SnP2O7 (space group P-1) by r2SCAN shifted to the HSE06 gap => refractive index at 589 nm (at 29° from c) 1.59, refractive index at 589 nm (at 49° from a) 1.60, refractive index at 589 nm (at 41° from a) 1.61
NaGeAsSe3 (space group P21/m) by r2SCAN+rVV10 shifted to the HSE06 gap => refractive index at 589 nm (perpendicular to the bc plane) 3.62, refractive index at 589 nm (along c) 4.52, refractive index at 589 nm (along b) 5.23
CuMn2O4 (space group Imma) by r2SCAN+U shifted to the HSE06 gap => refractive index at 589 nm (along a) 2.99, refractive index at 589 nm (along b) 2.86, refractive index at 589 nm (along c) 3.28
AgHP2O6 (space group C2/c) by r2SCAN+rVV10 shifted to the HSE06 gap => refractive index at 589 nm (nearly perpendicular to the ab plane) 1.69, refractive index at 589 nm (along b) 1.69, refractive index at 589 nm (at 7° from a) 1.74
ThNI (space group P4/nmm) by r2SCAN+rVV10 shifted to the HSE06 gap => refractive index at 589 nm (across c) 2.51, refractive index at 589 nm (along c) 2.39
KSmP4O12 (space group C2/c) by r2SCAN shifted to the HSE06 gap => refractive index at 589 nm (along b) 1.60, refractive index at 589 nm (at 8° from a) 1.61, refractive index at 589 nm (nearly perpendicular to the ab plane) 1.63
RbGaPo2 (space group I4/mcm) by r2SCAN+rVV10 shifted to the HSE06 gap => refractive index at 589 nm (across c) 3.58, refractive index at 589 nm (along c) 3.94
C13H9BCl3N (space group P-1) by r2SCAN+rVV10 shifted to the HSE06 gap => refractive index at 589 nm (at 49° from b) 1.65, refractive index at 589 nm (at 25° from a) 2.12, refractive index at 589 nm (at 44° from c) 2.49